1. Zn3In2Se6 [R3], Zn on In's site, site 3a at 0 0 0.5, in the growth that favours it most: r2SCAN+rVV10 with HSE06 band edges E_form at the VBM (q = 0) 1.16 eV, E_form at the VBM (q = -1) 1.22 eV
2. hexagonal Pd5 Sr1 [P6/mmm, No. 191], single Pd ↔ Sr site swap, charge: 0: DFT-r2SCAN formation energy of a pair of neighbouring anti-site defects 3.31 eV
3. orthorhombic Al2 O5 Si1 [Pnnm, No. 58], hole self-trapping: DFT-r2SCAN trapping energy E_trap 1.17 eV, level energy relative to the VBM (E − E_VBM) 2.72 eV, energy cost of the lattice distortion 1.55 eV
4. orthorhombic O4 Sb1 Ta1(010) [Pnna, No. 52], terminated by half a layer of Sb, with O beneath, from the bulk band edges: DFT-r2SCAN E_vac − E_CBM 2.1 eV